DFT results

With DFT (PBEsol), we obtain for the (110) surface of Cu2CdSiS2Te2 (space group Fmm2) (8.6 Å film) an ionization potential of 5.3 eV.
With r2SCAN meta-GGA, we obtain for B2 NiAl (space group Pm-3m) a mean density of states in a window of roughly ±0.4 eV centred on E_F of 0.439 states/eV per atom.
Calculations on a sheet of In3GaSe4 (space group Pm) (1 layer) with r2SCAN+D3(BJ) yield a conduction-band effective mass of 0.19 m₀.
With r2SCAN meta-GGA, we obtain for Cs2 F4 Hg1 (space group I4/mmm) an E_f of -2.4 eV per atom.
Calculations on ordered Cd0.5Zn0.5I2 (space group P-4m2) with r2SCAN+D3(BJ) yield an a-axis lattice constant of 4.257 Å and a c of 12.76 Å.
Calculations on Cd4 Mg3 O8 Zn1 (space group P1) with WC (remark: doubtful: it includes the strain energy of another functional's geometry) yield a formation energy referenced to the Cm phases of CdZnO2 and CdMgO2 of -0.632 meV per atom.
With HSE12s, we obtain for the Al3 Cu2 Pt1 Zr3(10-10) surface (space group P-62m) (5.7 Å film) a mean density of states in a window of roughly ±0.2 eV centred on E_F of 0.738 states/eV per atom.
Calculations on a P substitutional on S (P_{S}) (site 3 of 3) in Pt2 S3 Se5 Ti2 (space group Pm) (1 in 6) with r2SCAN+SOC yield a mean density of states in a window of roughly ±0.4 eV centred on E_F of 0.304 states/eV per atom.
Calculations on a Mg substitutional on vanadium (Mg_{V}) in C1 V2 (space group P-3m1) (1 in 18) with r2SCAN meta-GGA yield a substitution energy of 2.4 eV.
Calculations on a neutral vacancy on the As sublattice (V_{As}) (4-fold site) in As3 Be4 Rb1 (space group P4/mmm) (32-atom cell, from the pure elements) with r2SCAN meta-GGA yield an energy of formation of 3.9 eV.
With DFT (PBEsol), we obtain for Ca1 Ge6 Ni4 (space group I-42m) a volume of 15 Å³ per atom.
With vdW-DF2, we obtain for Ta1 Ti1 W2 (space group Imm2) a mean density of states in a window of roughly ±0.2 eV centred on E_F of 1.019 states/eV per atom, a ⟨v_F⟩ of 3.866 10⁵ m/s, a VRH shear modulus G of 66.19 GPa, an E_VRH of 178.2 GPa, a ν_H of 0.346 and a longitudinal wave speed c_L in a polycrystal of 4.475 km/s.
Calculations on a neutral Nb-on-Zr antisite defect (Nb_{Zr}) in a sheet of Hf1 Nb1 S6 Zr1 (36-atom cell) with DFT-LDA yield a work function of 5.8 eV.
Calculations on BaAu2AlSn (space group P4/nmm) with SOGGA11 yield a volume of 25 Å³ per atom.
With r2SCAN meta-GGA, we obtain for a N substitutional on S (N_{S}) (site 7 of 7) in Mg1 S7 Zn6 (space group R3m) (1 in 21) an a-axis lattice constant of 3.801 Å, a c of 65.43 Å, an average of the 4 shortest interatomic distances from the doping site of 1.991 Å and a relative change in mean atomic volume of -2.508 %.
Calculations on the Al1 Au2 Ti1(110) surface (space group P4/mmm) (4.3 Å film) with PBEsol+DMFT yield a long-time d-shell moment in the paramagnet (maximum over sites) of 0.853 μ_B, a largest instantaneous d-shell magnetic moment of 1.803 μ_B and a quasiparticle mass renormalisation of 1.820.
Calculations on Mg6 S1 Se2 Te3 (space group P31m) with r2SCAN meta-GGA yield an E_f of -1.3 eV per atom.
Calculations on S5 Se5 Sn4 Ta1 (space group Cm) with rVV10 yield a computed electronic band gap of 0.0 eV.
Calculations on a P substitutional on Sb (P_{Sb}) (site 3 of 4) in Al2 As1 In3 Sb4 (space group C2) (1 in 12) with HSE06 hybrid DFT yield a computed largest E_g near the Fermi energy of 0.808 eV and a computed energy gap between occupied and unoccupied states of 0.808 eV.
Calculations on Bi1 Co2 Nb6 Sb1 (space group Pm) with DFT (PBEsol) yield a volume of 18 Å³ per atom.
With HSE06+D3(BJ), we obtain for As1 Sb4 Te7 (space group P-3m1) an E_f of -0.1 eV per atom.
Calculations on the (100) surface of SrPt2GaGe (space group P4/nmm) (4.3 Å film) with PET-OMat-S (machine-learned potential) yield a surface energy of 0.7 J/m².
Calculations on C3 Mo1 N1 Ti3 (space group Cm) with HSE06 hybrid DFT yield a mean density of states in a window of roughly ±0.4 eV centred on E_F of 0.281 states/eV per atom.
With r2SCAN meta-GGA, we obtain for Ga3 In1 Zn4 Zr8 (space group Immm) (remark: doubtful: it includes the strain energy of another functional's geometry) a formation energy referenced to the I4/mmm phases of Zr2ZnIn and Zr2ZnGa of 3.304 meV per atom.